| compound | symmetry | theory | result |
|---|---|---|---|
| hexagonal SrScSi<sub>4</sub>N<sub>7</sub> | P6<sub>3</sub>mc | r²SCAN shifted to the HSE06 gap | static refractive index n(0) 2.14; electronic dielectric constant 4.59; RI at 589 nm 2.19; zero-frequency electronic birefringence Δn(0) 0.008; double refraction for 589 nm light 0.010; Abbe value 32 |
| monoclinic Ca<sub>2</sub>GeO<sub>4</sub> | P2<sub>1</sub>/c | r²SCAN shifted to the HSE06 gap | static refractive index n(0) 1.78; electronic dielectric constant 3.17; RI at 589 nm 1.80; zero-frequency electronic birefringence Δn(0) 0.024; double refraction for 589 nm light 0.025; Abbe value 50 |
| C3H4ON2S | P-1 | r²SCAN+rVV10 shifted to the HSE06 gap | static refractive index n(0) 1.86; electronic dielectric constant 3.47; RI at 589 nm 1.92; zero-frequency electronic birefringence Δn(0) 0.527; double refraction for 589 nm light 0.609; Abbe value 19 |
| NiCo3Cr8S16 | R3m | r²SCAN shifted to the HSE06 gap | static refractive index n(0) 2.98; electronic dielectric constant 8.87; RI at 589 nm 3.70; zero-frequency electronic birefringence Δn(0) 0.020; double refraction for 589 nm light 0.106; optical absorption edge at 1 μm⁻¹ (direct transitions only) 1.92 eV |
| triclinic Ti<sub>3</sub>O<sub>5</sub>(SO<sub>3</sub>) | P1 | r²SCAN+U shifted to the HSE06 gap | static refractive index n(0) 2.08; electronic dielectric constant 4.31; RI at 589 nm 2.15; zero-frequency electronic birefringence Δn(0) 0.171; double refraction for 589 nm light 0.195; Abbe value 19 |
| rhombohedral ordered Rb<sub>0.25</sub>K<sub>0.75</sub>TlBr<sub>2</sub> | R-3m | r²SCAN+rVV10 shifted to the HSE06 gap | static refractive index n(0) 1.88; electronic dielectric constant 3.52; RI at 589 nm 1.94; zero-frequency electronic birefringence Δn(0) 0.006; double refraction for 589 nm light 0.007; Abbe value 21 |
| monoclinic K<sub>3</sub>VCl<sub>7</sub> | Cm | r²SCAN+U+rVV10 shifted to the HSE06 gap | static refractive index n(0) 1.85; electronic dielectric constant 3.44; RI at 589 nm 2.13; zero-frequency electronic birefringence Δn(0) 0.091; double refraction for 589 nm light 0.307; optical absorption edge at 1 μm⁻¹ (direct transitions only) 2.23 eV |
| CaHgAl2Br8 | R-3 | r²SCAN+rVV10 shifted to the HSE06 gap | static refractive index n(0) 1.86; electronic dielectric constant 3.46; RI at 589 nm 1.90; zero-frequency electronic birefringence Δn(0) 0.016; double refraction for 589 nm light 0.020; Abbe value 27 |